Computed values

r2SCAN+D3(BJ) gives FeBr₄ in I-42m, No. 121 a N(E) within ~0.2 eV of E_F of 0.827 states/eV per atom, a spin polarization around the Fermi energy of 96.04 % and a maximum atom-resolved spin moment of 3.540 μ_B. MS-PBEl predicts that Ca₂N₂S in C2/c, No. 15 (at 8 GPa) has a N(E) within ~0.2 eV of E_F of 0.544 states/eV per atom. AM05 predicts that Ba₂Pd₆GaAs in R-3m, No. 166 (-1.5% uniaxial strain along [0001]) (remark: doubtful: the average over energy may be far from the value at the Fermi level itself, and can even change the other way) has a N(E) within ~0.2 eV of E_F of 0.298 states/eV per atom. MS-PBEl gives NiCuAl₂ in Imm2, No. 44 a N(E) within ~0.2 eV of E_F of 0.381 states/eV per atom and a mean carrier speed at the Fermi energy of 6.732 10⁵ m/s.